Calculated properties

compound  case  method  remark  ¹⁷O quadrupolar coupling constant C_Q [MHz]
a-InGaZnO4  O atom (bonded to 2 In and 1 Ga; 3.60 Å from the defect) at interstitial H (charge +1; as a hydroxyl; nearest metals Zn at 2.3 Å, Ga at 2.4 Å, Zn at 2.8 Å, In at 3.0 Å and Ga at 3.1 Å)  LAK on r²SCAN geometries  such values missed their lab check; a learned potential made the glass; the structure isn't a minimum in HSE06; includes a lasting rearrangement of the glass  3.71